- non-crystalline InGaZnO4, Zn atom (bonded to 4 O; 3.79 Å from the defect) at interstitial H (charge -1; as H on metal; nearest metals Zn at 1.7 Å, Zn at 1.8 Å, In at 2.2 Å, Zn at 2.5 Å and In at 3.2 Å): LAK on r2SCAN geometries (remark: such values missed their lab check; a learned potential made the glass; usually not the lowest form at this charge) quadrupole coupling C_Q of ⁶⁷Zn -15.4 MHz